DFT results

| crystal | symmetry | case | method | remark | result |
|---|---|---|---|---|---|
| GaAs | F4̄3m | ordered alloy formed by replacing 1 out of every 8 Ga atoms with C, Ga₇CAs₈ (F4̄3m), uncharged cell, pure shear stress on (111) along [112̄], other stresses zero | r²SCAN | - | volumetric strain at a shear strain of 21% -1.3 %; volumetric strain at a shear strain of 24.5% -1.9 %; volumetric strain at a shear strain of 28% -2.6 %; volumetric strain at a shear strain of 31.5% -3.4 %; volumetric strain at a shear strain of 35% -4.4 % |
| ScNi2In | Fm-3m | r2SCAN structure | GGA-PBEsol | - | average Fermi velocity 5.20 ×10⁵ m/s |
| film of HfO₂ on SiO₂-covered Si(001) | - | Si atom (bonded to 1 H at 1.53 Å, 1 O at 1.70 Å and 3 Si at 2.43 to 2.53 Å; bonded to the added H; 0.2 Å into the Si from the Si/SiO2 interface at the channel's upper face) at interstitial H (charge -1; 0.9 Å into the amorphous SiO2 from the Si/SiO2 interface at the channel's upper face) in a stack | PBEsol ΔSCF on HSE06 geometries | atoms' shifts narrowly missed their lab check; one small model of the interface; the frozen core made Si's shifts 12% too large in test molecules | Si 2p binding energy shift with respect to the average in the interior of defect-free silicon 0.35 eV; Si 2p initial-state shift with respect to the average binding energy in the interior of the silicon without the defect -0.01 eV; Si 2p final-state shift, referenced to the mean peak position in the interior of the pristine Si 0.36 eV |
| amorphous ternary oxide containing indium and gallium in a mole ratio of 3 to 1 | - | In atom (bonded to 5 O at 2.02 to 2.34 Å), pristine structure from quench run 2 | r²SCAN | such values missed their lab check, which had only other elements; a learned potential made the glass | indium-115 quadrupolar coupling C_Q 364 MHz; EFG tensor asymmetry 0.58 |
| Σ53 (6-41)[11-2] symmetric tilt grain boundary in CsCl-type RhAl | - | - | r²SCAN | not checked against measurements | work of separation per unit area 2.82 J/m² |
| grain-boundary Mn in fcc Cu (Σ13 symmetric tilt, plane (510), axis [001]) | - | taking the place of copper atoms, 3.07 solute atoms per square nanometre | PBEsol + Landauer transport | the same calculation in r2SCAN missed its lab check on pure metals' clean boundaries; what a magnetic solute adds depends strongly on the functional; may not be converged | specific resistance for spin-up electrons 0.253 fΩ m²; spin-resolved specific resistance (spin down) 0.432 fΩ m² |
| amorphous In-Ga-Zn oxide (In:Ga:Zn = 2:1:1) | - | O atom (bonded to 1 In, 1 Ga and 1 Zn; 3.55 Å from the defect) at an O vacancy (charge +2; the missing O was bonded to 2 In and 2 Zn; nearest metals Zn at 2.2 Å, Zn at 2.4 Å, In at 2.5 Å, In at 2.7 Å and Ga at 2.9 Å) | LAK on r2SCAN geometries | such values missed their lab check; a learned potential made the glass; includes a lasting rearrangement of the glass | NQCC C_Q for ¹⁷O 5.16 MHz |
| amorphous 10:1:1 indium-gallium-zinc oxide | - | O atom (bonded to 4 In; 3.75 Å from the defect) at an O vacancy (charge 0; the missing O was bonded to 2 In and 1 Ga; nearest metals In at 1.7 Å, In at 1.8 Å, Ga at 2.2 Å, In at 3.6 Å and Zn at 3.8 Å) | LAK on r2SCAN geometries | such values missed their lab check; a learned potential made the glass; it may ionize in a larger cell | NQCC C_Q for ¹⁷O -2.10 MHz |
| gas-phase dissociative electron attachment e⁻ + Mo(O)EtCl → MoOCl + C2H5⁻ | - | - | r2SCAN-D4//ωB97X-D3(BJ) | not checked against measurements; a ground state's spin is unsure | 0 K thermochemical threshold energy 2.84 eV |
| H_i defect in amorphous In-Ga-Zn oxide, cation ratio In:Ga:Zn = 4:2:3 | - | EF − E_CBM = 0, Δμ = 0 with respect to ½H₂ | DD-PBE0 | a learned potential made the glass; not checked against measurements | sample-to-sample standard deviation of the lowest-energy-site formation energy, charge state +1 0.13 eV; sample-to-sample spread (1σ) in the formation energy at the most stable site for charge -1, taking only the hydride form for charge -1 0.38 eV |
| gas-phase reaction Hf(NMe2)4(OMe2) → Hf(NMe2)4 + Me2O | - | - | PBE0-D3(BJ) | not checked against measurements | bond strength as the dissociation enthalpy at T = 298 K 35.5 kJ mol⁻¹; ΔS of reaction at T = 298 K and p = 1 bar 184 J/(mol K) |
| HfAl₂O₅ glass | - | reaction Hf-O + HF → Hf-F + H-O of one molecule with one Hf-O bond, in the product state for one representative 2.29 Å Hf–O bond, attacked Hf initially coordinated by 7 O, leaving O by 3 Hf at 94° and 103° to that bond | r2SCAN+rVV10 | a learned potential made the glass; other bonds change too; the molecule falls apart with no barrier | distance between the attacked Hf and the leaving O 3.31 Å; internuclear distance r between the attacked hafnium and the fluorine of the attacking molecule 2.33 Å; separation of the migrating hydrogen from the molecule-derived fluorine 3.33 Å; d(O_leaving–H_transferred) 0.98 Å |
| the reaction Al(CH3)3* + ScI3* → Al(CH3)3I* + ScI2* on Al/Sc-terminated Al3Sc(111) | - | - | harmonic transition-state theory on r2SCAN+rVV10//rev-vdW-DF2 | the same calculation in rev-vdW-DF2 missed its lab check on barriers; an adsorbate has partly split; the saddle is only one stage's, and another may be higher; a lower minimum than the products' lies just after the saddle; DFT didn't follow the whole path | log₁₀(k_−1/s⁻¹), reverse step, per site with θ = 1 for each reacting adsorbate, T = 300 °C 13.1 |
| H-covered Mo(110) at a coverage of 1.2 H atoms/nm², starting from the clean surface | - | simulation cell with a 0.84 nm² cross-section parallel to the surface | r2SCAN+rVV10 | - | no. of broken back bonds (whole cell) 0.0 |
| gas-phase reaction BiH2(NHMe) → BiH + MeNH2 | - | - | transition-state theory on ωB97M-V//PBE0-D3(BJ) | not checked against measurements; the products need a change of spin | log10 of the high-pressure-limit rate constant in s⁻¹ at 200 °C -3.7; log10 of the high-pressure-limit rate constant in s⁻¹ at 300 °C -0.7; log10 of the high-pressure-limit rate constant in s⁻¹ at 400 °C 1.4 |
| an extra O atom in amorphous Ru72B28 | - | in one cell, at the highest saddle of the easiest endless path, with nearby atoms B 1.41, Ru 2.00, Ru 2.13, Ru 2.33, Ru 2.45 Å away | r²SCAN | a learned potential made the glass | imaginary vibrational frequency of O in the fixed host (lowest of three modes) 276 cm⁻¹; O vibrational frequency (host atoms fixed, middle of three modes) 521 1/cm; highest of the three normal-mode frequencies of oxygen in a rigid host 662 1/cm |
| amorphous 2:1:2 indium-gallium-zinc oxide | - | Ga atom (bonded to 4 O; 3.27 Å from the defect) at interstitial H (charge -1; as a hydroxyl; nearest metals Ga at 2.3 Å, In at 2.4 Å, In at 2.6 Å, Zn at 2.7 Å and In at 2.9 Å) | LAK on r2SCAN geometries | such values missed their lab check; a learned potential made the glass; metals trap two of the electrons, and in HSE06 such forms are almost never as stable as charge +1; the sign means little, as η is near 1 | ⁷¹Ga quadrupole coupling C_Q (eQV_zz/h) -24.9 MHz |
| InGaZnO₄ in the amorphous phase | - | O atom (neighbours Ga at 1.84 Å (which has 4 O), Ga at 1.95 Å (5 O), In at 2.12 Å (6 O)), no defects, quench no. 7, restructured to lower energy, spectral broadening 1 eV, energy calibration based on the experimental peak position of ZnO | LAK with a full core hole on r2SCAN geometries | such values missed their lab check; a learned potential made the glass | O K-edge absorption onset at a cross section of 0.25 Mb 532.01 eV; intensity-weighted mean energy of the O K-edge absorption (528–548 eV) 538.80 eV; 1st peak energy in O K-XANES (of 3 peaks) 534.4 eV; O K-edge XAS peak position (peak 2 of 3) 537.2 eV; energy of the 3rd of 3 absorption maxima at the oxygen K edge 541.8 eV |
| L12 InAg₃ | - | monocrystalline with (110) top facet, current flow in the plane of that facet and normal to [001], zero surface specularity | r2SCAN + a Boltzmann size-effect model | not checked against measurements; its bulk resistivity comes from a calculation that missed its lab check | thin-film resistivity at 295 K and 5 nm thickness 16.8 μΩ cm; thin-film resistivity at 295 K and 10 nm thickness 11.3 μΩ cm; thin-film resistivity at 295 K and 20 nm thickness 8.40 μΩ cm |
| amorphous Si2N2O with 1.7 NH2, 3.4 OH and 3.4 NH per nm² | - | reaction N-H* + PH2(tBu) → N-PH(tBu)* + H2 (PH2(tBu) = (tert-butyl)phosphine), 1.18 nm² cell, gas at 10 Pa | transition-state theory on optB88-vdW//r2SCAN+rVV10 | r2SCAN+rVV10 missed its lab check on sticking probabilities; its edge-sharing tetrahedra may be unusually reactive; one patch of a glass that a learned potential made; the slab has a lower form; with estimated vibrations | base-10 logarithm of the unimolecular rate constant from the adsorbed state in s⁻¹ at 250 °C -9.9 |
| SnF4 adsorbed on α-cristobalite SiO2(101) with 4.9 single silanols per nm² | - | coverage 0.61 per nm², intact | HSE06-D3//r2SCAN+rVV10 | the same calculation in r2SCAN+rVV10 missed its lab check | energy of adsorption, negative when adsorption is favorable -1.56 eV |
| amorphous 1:3:2 indium-gallium-zinc oxide | - | Ga atom (neighbours O at 1.80, 1.83 and 1.90 Å; H at 1.72 Å; nearest metal Ga at 3.16 Å; 1.72 Å from the defect) at an O vacancy holding one H (charge +1; as H on metal; the missing O was bonded to 2 Ga and 1 Zn; nearest metals Ga at 1.9 Å, Zn at 1.9 Å, Ga at 2.4 Å, Ga at 3.7 Å and Zn at 3.9 Å) | HSE06 on r2SCAN geometries | such values missed their lab check; a learned potential made the glass | ⁷¹Ga quadrupole coupling C_Q (eQV_zz/h) -18.6 MHz; EFG tensor asymmetry 0.82 |
| β-Si3N4 | P63/m | As on N's site, charge 0, on the N site with 3 Si at 1.73 to 1.74 Å, atom: As with 3 Si at 2.16 to 2.19 Å and 2 N at 2.78 to 2.79 Å, part of the defect | r2SCAN ΔSCF | such values missed their lab check | As 3d core-level binding energy shift relative to substitutional As on the Si site in charge state +1 -5.11 eV; As 3d initial-state CLS vs. As_Si (q = +1) -5.26 eV; final-state relaxation contribution to the As 3d BE shift (reference: As on the Si sublattice at charge +1) 0.15 eV |
| gaseous HfCpMe2⁺ | - | singlet, cation of: (cyclopentadienyl)dimethylhafnium | ωB97X-D3(BJ) | - | shortest Hf–C bond length (central atom to ligand) 2.167 Å; longest center-to-ligand Hf–C distance 2.471 Å; carbon–hafnium–carbon angle 102 °; C–Hf–Cp(centroid) angle 113 ° |